1. amorphous phase of InGaZnO4 (270 K/ps quench), O atom (bonded to 3 In and 1 Zn at 2.07 to 2.24 Å), defect-free, quenched sample 1: HSE06 on r2SCAN geometries (remark: such values missed their lab check; a learned potential made the glass) ¹⁷O QCC (C_Q) 3.85 MHz